Calculations on NbNaSb<sub>2</sub>O<sub>6</sub> (space group Pa-3, No. 205) with r²SCAN+U yield a net magnetic moment of 0.00 μB per atom.

With DFT-HSE06, we obtain for SrBeI4 (space group I41/amd) a calculated band gap of 4.66 eV.

Calculations on ZnAlAsSe (space group R3m) (temperature: 300) with Boltzmann equation in PET-MAD, on a structure that the potential relaxed and DFT didn't yield a share of the lattice thermal conductivity that is tunnelling between modes at 300 K by the Boltzmann equation in a learned potential of 0.40 %, a share of the heat-carrying phonons' scattering that is by four-phonon collisions at 300 K by the Boltzmann equation in a learned potential of 11.1 %, a free path beyond which half of the heat is carried at 300 K by the Boltzmann equation in a learned potential of 106.3 nm, a lattice thermal conductivity along a at 300 K by the Boltzmann equation in a learned potential of 20.06 W/(m K), a lattice thermal conductivity along b at 300 K by the Boltzmann equation in a learned potential of 20.06 W/(m K) and a lattice thermal conductivity along c at 300 K by the Boltzmann equation in a learned potential of 17.63 W/(m K).

Calculations on ordered Cd<sub>0.5</sub>Zn<sub>0.5</sub>Br<sub>2</sub> (space group I4<sub>1</sub>cd, No. 110) (temperature: 300) with r²SCAN+rVV10 yield a lattice thermal conductivity along c at 300 K by the Boltzmann equation in r2SCAN of 0.31 W/(m K).

With r²SCAN+rVV10, we obtain for chalcopyrite MgGeSb<sub>2</sub> a density of 4.55 g/cm³, an energy above competing phases of 94 meV/atom and a cohesive energy of 2.98 eV/atom.

Calculations on GaP3N6 (space group P-1) with DFT-r2SCAN yield a density of 3.81 g/cm³, an energy above competing phases of -21 meV/atom and a cohesive energy of 4.67 eV/atom.

With DD-r²SCANH with spin-orbit coupling, we obtain for K2NaSbSeS3 (space group Cmc21) a calculated band gap of 3.65 eV.

With DFT-r2SCAN, we obtain for zeta-Mn<sub>2</sub>N a chroma C* of 1, a lightness L* of 72, a redness a* of 0.00, a yellowness b* of 0.0, a least plasma energy over polarisations of 1.14 eV and a ratio of the second-greatest to the greatest of the three principal plasma energies of 0.88.

Calculations on TiLaSrN<sub>3</sub> (space group P4/nmm, No. 129) with Meep, on r²SCAN with the gap of HSE06 yield an efficiency of a flat lens's zone at 532 nm of 19 %.

With TASK, we obtain for PdK<sub>2</sub>P<sub>2</sub> (space group Cmcm, No. 63) a calculated excess of the least direct gap over the band gap in TASK of 0.11 eV.

Calculations on MoAs<sub>2</sub>Te<sub>2</sub> (space group P3m1, No. 156) (temperature: 300) with Boltzmann equation in the hybrid HSE06+D3 (remark: without scattering by electrons) yield a mean lattice thermal conductivity at 300 K by the Boltzmann equation in HSE06 of 11.21 W/(m K), a lattice thermal conductivity in its worst direction at 300 K by the Boltzmann equation in HSE06 of 2.02 W/(m K) and a ratio of the best direction's lattice thermal conductivity to the worst's at 300 K by the Boltzmann equation in HSE06 of 7.84.

With DFT-r2SCAN, we obtain for AlGaGeSiAs<sub>2</sub> (space group P3m1, No. 156) a calculated least direct gap of 0.82 eV.

Calculations on K8ZnTe2Se4 (space group I-4) with HSE06+D3 yield a volume of 29.3 Å³ per atom.

Calculations on IrLaCa<sub>2</sub>Sr (space group P4/mmm, No. 123) with r²SCAN, for the best-conducting or the mean polarisation (remark: above a zero of ε1 at 1.19 eV that is too damped to count) yield an energy of the lowest plasmon for the best-conducting or the mean polarisation of 9.63 eV.

With r²SCAN+rVV10, we obtain for a (1-11)-oriented surface of Cd<sub>3</sub>MgSb<sub>2</sub>As<sub>6</sub> (space group P1, No. 1) a surface energy of 0.64 J/m².

Calculations on Zr3Mn2Co6GeSb4 (space group R3m) with DFT-r2SCAN yield a calculated band gap of 0.00 eV.

Calculations on a (01-18)-oriented surface of Re<sub>2</sub>TaTi (space group R-3m, No. 166) with DFT-PBEsol yield a work function of 4.76 eV.

Calculations on BiBO3 (space group Cc) with HSE06 with spin-orbit coupling yield a share of the conduction edge's spins on one axis in HSE06 of 89 %, a spin splitting at the conduction edge in HSE06 of 144 meV, a band gap with spin-orbit coupling in HSE06 of 3.85 eV, a share of the valence edge's spins on one axis in HSE06 of 51 %, a spin splitting at the valence edge in HSE06 of 93 meV and a linear coefficient of the valence edge's spin splitting in HSE06 of 0.34 eV Å.

Calculations on TmS<sub>2</sub> (space group P4/nmm, No. 129) with r²SCAN+rVV10 yield a width of the clear window above the lowest plasmon of 0.00 eV, a width of the hyperbolic range of photon energy of 2.05 eV, a chroma C* of 45, a lightness L* of 75, a redness a* of 3 and a yellowness b* of 44.

Calculations on Sn<sub>17</sub>Ge<sub>2</sub> (space group P1, No. 1) with HSEsol yield a calculated least direct gap of 0.40 eV, a density of 5.58 g/cm³ and an energy above competing phases of 128 meV/atom.

With r²SCAN+rVV10, we obtain for ordered Mg<sub>0.75</sub>Cd<sub>0.25</sub>Sb<sub>2</sub> (space group C222, No. 21) a volume of 30.8 Å³ per atom.

Calculations on ordered Hg<sub>0.5</sub>Cd<sub>0.5</sub>Se (space group P-4m2, No. 115) with r²SCAN+rVV10 yield a bulk modulus of 54 GPa.

Calculations on Ti<sub>3</sub>Se<sub>4</sub> (space group P6<sub>3</sub>/m, No. 176) with r²SCAN+D4 yield a least plasma energy over polarisations of 1.58 eV, a ratio of the second-greatest to the greatest of the three principal plasma energies of 0.96, a share of sunlight that a flat surface absorbs of 57 %, a plasmonic quality −ε1/ε2 at 633 nm of 0.00, a reflectance at 633 nm of 38 % and a contrast of the reflectance between polarisations at 633 nm of 3 points.

With DFT-PBEsol, we obtain for Ga<sub>2</sub>Ru<sub>2</sub>LaB (space group P4/mmm, No. 123) a shear modulus of 103 GPa and a Young's modulus of 252 GPa.